Compound & Space group & Case & Method & Result & measured \\
\hline
Pt$_4$Se$_3$S$_5$ & P3m1, trigonal & - & rVV10 & lowest q = 0 optical phonon frequency ν$_{opt}$ (minus sign if imaginary) 101.1 cm^-1 & - \\
InGa$_4$P$_2$As$_3$ & R3m, rhombohedral & - & GFN1-xTB (tight binding) & lowest q = 0 optical phonon frequency ν$_{opt}$ (minus sign if imaginary) 31.96 cm^-1 & - \\
Zn$_4$SeS$_2$Te & Cm, monoclinic & - & r²SCAN & lowest q = 0 optical phonon frequency ν$_{opt}$ (minus sign if imaginary) 52.69 cm^-1 & - \\
LaIrAs$_2$ & R$\bar{3}$m, rhombohedral & - & PET-MAD-S 1.6 (machine-learned potential) & lowest q = 0 optical phonon frequency ν$_{opt}$ (minus sign if imaginary) 82.64 cm^-1 & - \\
CH$_3$Cl & Cmc2$_1$, orthorhombic & at a pressure of 3 GPa & PET-OMat-S+D3(BJ) (machine-learned potential) & lowest q = 0 optical phonon frequency ν$_{opt}$ (minus sign if imaginary) 91.75 cm^-1 & - \\
Cu5Ag3 & Amm2 & - & HSE & lowest q = 0 optical phonon frequency ν$_{opt}$ (minus sign if imaginary) 53.05 cm^-1 & - \\
Au$_2$N$_2$C$_2$SO & Pm, monoclinic & (001) biaxial strain, ε = +2% & HSE06+D3 & lowest q = 0 optical phonon frequency ν$_{opt}$ (minus sign if imaginary) 39.47 cm^-1 & - \\
Ca$_2$SrSn$_2$O$_7$ & I4/mmm, tetragonal & - & r²SCAN & lowest q = 0 optical phonon frequency ν$_{opt}$ (minus sign if imaginary) -76.89 cm^-1; orientationally averaged electronic relative permittivity ε$_r$,∞ 3.701; polarization-averaged long-wavelength refractive index 1.924; optical anisotropy Δn (n$_e$ − n$_o$) 0.022 & - \\
CaCu$_2$Sn & R$\bar{3}$m, rhombohedral & cell parameters taken from CaPd$_2$Sn & r²SCAN & lowest q = 0 optical phonon frequency ν$_{opt}$ (minus sign if imaginary) 37.01 cm^-1; phonon contribution to the basal-plane electrical resistivity at room temperature 15.89 μΩ cm; 300 K lattice-scattering resistivity along c 70.29 μΩ cm; electron-phonon coupling constant λ 0.326; mean free path l$_e$ of conduction electrons at room temperature 11.45 nm & - \\
Mg$_2$NbPd$_3$ & P4/mmm, tetragonal & - & MACE-MPA-0 (machine-learned potential) & lowest q = 0 optical phonon frequency ν$_{opt}$ (minus sign if imaginary) 74.11 cm^-1 & - \\
CsNaAsH & P3m1, trigonal & - & GGA-PBEsol & lowest q = 0 optical phonon frequency ν$_{opt}$ (minus sign if imaginary) 63.05 cm^-1 & - \\
NbAgCo$_4$ & F$\bar{4}$3m, cubic & cell parameters taken from NbAgCu$_4$ & GGA-PBEsol & lowest q = 0 optical phonon frequency ν$_{opt}$ (minus sign if imaginary) 123.1 cm^-1 & - \\
VNb$_2$Mn$_3$ & P4/mmm, tetragonal & cell parameters taken from TaNb$_2$Mn$_3$ & r²SCAN & lowest q = 0 optical phonon frequency ν$_{opt}$ (minus sign if imaginary) 100.1 cm^-1 & - \\
Mn$_4$Pd$_3$Ni & P4/mmm, tetragonal & - & PET-OMat-S (machine-learned potential) & lowest q = 0 optical phonon frequency ν$_{opt}$ (minus sign if imaginary) 70.19 cm^-1 & - \\
HgCdZn$_2$Se$_4$ & Pmm2, orthorhombic & - & PET-OMat-S (machine-learned potential) & lowest q = 0 optical phonon frequency ν$_{opt}$ (minus sign if imaginary) 25.05 cm^-1; average lattice thermal conductivity at room temperature 1.771 W m-1 K-1; average lattice thermal conductivity of the isotopically pure crystal at room temperature 1.799 W m-1 K-1 & - \\
Hf5Mo & Cmmm & on the lattice of Ta5Mo & GGA-PBEsol & lowest q = 0 optical phonon frequency ν$_{opt}$ (minus sign if imaginary) 47.11 cm^-1 & - \\
Rb$_2$ZrClI$_3$Br$_2$ & Cm, monoclinic & uniaxially strained by +2% along [001] & GGA-PBEsol & lowest q = 0 optical phonon frequency ν$_{opt}$ (minus sign if imaginary) 17.99 cm^-1; orientationally averaged electronic relative permittivity ε$_r$,∞ 3.922; polarization-averaged long-wavelength refractive index 1.980 & - \\
IrPt & R$\bar{3}$m, rhombohedral & - & SevenNet-l3i5 (machine-learned potential) & lowest q = 0 optical phonon frequency ν$_{opt}$ (minus sign if imaginary) 52.77 cm^-1 & - \\
WPtCd & P4/nmm, tetragonal & - & HSE & lowest q = 0 optical phonon frequency ν$_{opt}$ (minus sign if imaginary) 22.46 cm^-1 & - \\
Ga3AlPAs3 & R3m & at 6 GPa & GGA-PBEsol & lowest q = 0 optical phonon frequency ν$_{opt}$ (minus sign if imaginary) 46.54 cm^-1 & - \\
Ca$_2$MnO$_3$ & Immm, orthorhombic & - & PET-OMat-S (machine-learned potential) & lowest q = 0 optical phonon frequency ν$_{opt}$ (minus sign if imaginary) 103.9 cm^-1 & - \\
GaAs & P42/mnm & - & GGA-PBEsol & lowest q = 0 optical phonon frequency ν$_{opt}$ (minus sign if imaginary) 15.97 cm^-1; average lattice thermal conductivity at room temperature 17.21 W m-1 K-1; lattice thermal conductivity κ$_⊥$ (normal to c) at room temperature 14.90 W m-1 K-1; lattice thermal conductivity κ$_L$ along c at room temperature 21.84 W m-1 K-1; average lattice thermal conductivity of the isotopically pure crystal at room temperature 17.45 W m-1 K-1 & GaAs (F-43m): thermal conductivity 0.44 W/(cm K), thermal conductivity 48 W/(m K); GaAs (zincblende, F-43m): thermal conductivity 0.455 W/(cm K) (300 K) \\
anti-NiAs-type niobium nitride & - & (11$\bar{2}$0) biaxial strain, ε = +0.5% & r²SCAN & lowest q = 0 optical phonon frequency ν$_{opt}$ (minus sign if imaginary) 171.2 cm^-1 & - \\
Ti$_2$P$_2$TeSe & Imm2, orthorhombic & cell parameters taken from Zr$_2$P$_2$TeSe & PET-OMat-S (machine-learned potential) & lowest q = 0 optical phonon frequency ν$_{opt}$ (minus sign if imaginary) 101.2 cm^-1 & - \\